Li3In2(PO4)3 (R-3): theory against experiment

### Density
| source | value | notes |
|---|---|---|
| r2SCAN meta-GGA | 3.63 g/cm³ | calculated |
| experiment | 3.72 g/cm³ | hexagonal low-temperature modification, single crystal, calculated from lattice parameters |